First-principles data

ordered RbMo₀.₅W₀.₅Br₆ in R-3m, no. 166 / DFT-LDA (remark: doubtful: it includes the strain energy of another functional's geometry) / E$_{f}$ -1.17 eV per atom
orthorhombic ordered Ba$_{0.25}$Sr$_{0.5}$Ca$_{0.25}$S in Cmmm / DFT (PBEsol) / E$_{f}$ -2.17 eV per atom
hexagonal titanium silicide Ti$_{2}$Si in P$\bar{6}$2m / MACE-MPA-0 (machine-learned potential) / E$_{f}$ -0.70 eV per atom
monoclinic Si$_{2}$Ge$_{3}$C$_{3}$ in Cm / PET-OMAD-S+D3(BJ) (machine-learned potential) / E$_{f}$ 0.35 eV per atom
CrCo3Te4Br4 in P1 / r2SCAN+rVV10 (remark: doubtful: it includes the strain energy of another functional's geometry) / E$_{f}$ -0.50 eV per atom
tetragonal gold germanide Au$_{8}$Ge in I4/mmm / hybrid DFT (HSE06) (remark: doubtful: it includes the strain energy of another functional's geometry) / E$_{f}$ 0.05 eV per atom
cubic palladium bismuth arsenide PdBiAs in P2$_{1}$3 / r2SCAN+SOC (remark: doubtful: it includes the strain energy of another functional's geometry) / E$_{f}$ -0.21 eV per atom
trigonal intermetallic Co$_{5}$Ag$_{3}$ in P3m1 / PET-OMat-S (machine-learned potential) / E$_{f}$ 0.28 eV per atom
In4Bi3SbS8 in R-3m / DFT (PBEsol) / E$_{f}$ -0.42 eV per atom
cubic cesium silver lead chloride Cs$_{2}$AgPbCl$_{6}$ in Fm$\bar{3}$m / hybrid DFT (HSE06) / E$_{f}$ -1.39 eV per atom
InAl4As2Sb3 in R3m / hybrid DFT (HSE06) / E$_{f}$ -0.34 eV per atom
monoclinic ordered Hf$_{3.5}$Zr$_{0.5}$SiC$_{2}$ in Cm / DFT (PBEsol) / E$_{f}$ -0.86 eV per atom
monoclinic La$_{4}$PbGeI$_{4}$ in C2/m / rev-vdW-DF2 / E$_{f}$ -1.40 eV per atom
monoclinic TaMoS$_{3}$Te in P2/m / hybrid DFT (HSE06) (remark: doubtful: it includes the strain energy of another functional's geometry) / E$_{f}$ -0.86 eV per atom
orthorhombic intermetallic Mg$_{2}$AgPd$_{3}$Zn$_{2}$ in Fmmm / DFT (r2SCAN) (remark: doubtful: it relaxed to a cell whose proportions differ from the given one's by over 8%) / E$_{f}$ -0.52 eV per atom
orthorhombic In$_{2}$AlGa$_{2}$P$_{3}$S$_{3}$ in Pmm2 / DFT (PBEsol) / E$_{f}$ -0.48 eV per atom